Calculated properties

At the HSE06 level, Au6GeSO8 (I41/amd) shows a calculated energy band gap of 0.00 eV.

According to r2SCAN+rVV10, GeSe2 (P63/mmc) has a calculated energy band gap of 0.00 eV. In experiments on GeSe2 (amorphous), the optical gap is 2.2 eV (optical absorption).

At the r2SCAN level, CsCuAs (C2/m) (-1% isotropic strain within the (100) plane) shows a calculated energy band gap of 0.00 eV.

At the r2SCAN level, Fr3RbBrCl3 (Amm2) shows a calculated energy band gap of 4.68 eV.